DFT results

| Compound | Space group | Case | Method | Remark | ²⁵Mg HFC principal component A$_{ii}$ (smallest in magnitude) [MHz] | Intermediate-magnitude principal value of the ²⁵Mg hyperfine tensor [MHz] | ²⁵Mg principal hyperfine coupling constant of largest magnitude [MHz] |
|---|---|---|---|---|---|---|---|
| MgO | Fm-3m | B on Mg's site next to Ti on Mg's site, charge 0, spin 3/2, about C1 symmetry, nucleus: Mg with 6 O at 2.02 to 2.12 Å and 1 B at 2.53 Å, 4.26 Å from the atom with the most spin | hybrid DFT (HSE06) | a state with opposed spins is lower; the ground state is unsure; the isotropic part lacks core polarization | -1.23 | -1.29 | -1.48 |